Calculated properties

formula	space group	case	theory	result
cubic diamond (C)	-	Co interstitial (Co_i)	r²SCAN	d_min(Co–C), q = +1 1.67 Å; d_min(Co–C), q = 0 1.67 Å; d_min(Co–C), q = -1 1.72 Å
3C-SiC	F-43m	Co on C's site	r²SCAN	d_min(Co–C), q = +2 2.05 Å; cobalt displacement from the lattice site in the +2 charge state 1.47 Å; d_min(Co–Si), q = +1 2.08 Å; cobalt displacement from the lattice site in the +1 charge state 1.37 Å